| Crystal | Space group | Case | Method | Remark | Maximum zone-center phonon frequency (no LO-TO splitting) [cm⁻¹] |
|---|---|---|---|---|---|
| B2 MnZn | Pm-3m | on the lattice of MnAl | DFT (PBEsol) | without LO-TO splitting | 264 |
| VPd<sub>3</sub> | Pm-3m, no. 221 | +2.25% [111] uniaxial strain | MEAM (force field) | not the ground state; without LO-TO splitting | 259 |
| Hf5W | P4/mmm | - | HISS | without LO-TO splitting | 149 |
| RbAcTe2 | P63/mmc | - | r2SCAN meta-GGA | without LO-TO splitting | 136 |